compound, system, functional, remark, "core-level Ir 4f7/2 binding-energy shift (relative to Ir bonded to 9 C in gaseous Ir(MeCp)(chd), after adding the adsorbate-free surface's work function) [eV]"
bare Cu(111), "Ir atom (bonded to 5 C, and to 4 Cu of the surface) of intact adsorbed (1,3-cyclohexadiene)(methylcyclopentadienyl)iridium, coverage 0.67 per nm²", RPBE ΔSCF on r2SCAN+rVV10 geometries, "not checked against measurements; partly dissociated, with a bond stretched by over 18%; less sure for a transition metal in a compound", -1.31